When a Cr-for-Ga substitution in GaN (charge 0, spin 3/2, about C1 symmetry, nucleus: Ga with 4 N at 1.94 to 1.96 Å, 3.16 Å from the atom with the most spin) is calculated with DD-PBE0 on HSE06 geometries, the CQ(⁶⁹Ga) is 4.88 MHz and the Voronoi spin population of the atom is 0.005 electrons.